DFT results

When Ta2CaLi2O7 (I4/mmm) is calculated with r2SCAN + SOC, the valence spin splitting is 0.00 meV, the valence spin splitting coefficient α is 0.00 eV Å, the conduction spin splitting is 0.00 meV and the conduction spin splitting coefficient α is 0.00 eV Å.

We ran r2SCAN+rVV10 on GeTeSe (C2/m) and found that its width of hyperbolic range is 0.47 eV and its mean interband ε2 from 800 to 2500 nm is 2.4.

When Bi2EuCaRb2 (P-4m2) is calculated with r2SCAN+rVV10, the magnetic moment is 0.00 μB/atom.

We ran DFT-r2SCAN on BaTi2O5 (Pnma) and found that its shear modulus is 55.5 GPa, its Young's modulus is 142 GPa, its Poisson ratio is 0.28, its density is 4.72 g/cm³, its hydrostatic bulk modulus is 99.9 GPa and its universal anisotropy index is 0.85. As measured, BaTi2O5 (monoclinic, C2) has a density of 5.2 g/cm³ (single crystal).